{"formula": "Si diffusion along the Σ13 (510)[001] symmetric tilt grain boundary in fcc Al", "xc": "DFT-r2SCAN", "remark": "this method missed its lab check; may depend on the cell's width", "migration barrier of the Si interstitial or interstitialcy (along [001]) [eV]": 0.27}